When the (110) surface of NiSi (space group Pmmn) (11.0 Å film) is calculated with DFT-LDA, the density of states N(E) averaged over approximately EF ± 0.2 eV is 0.214 states/eV per atom.
We ran GGA-PBE on the (100) surface of AlVO4 (space group I-4m2) (5.5 Å film) and found that its surface energy γ is 0.6 J/m².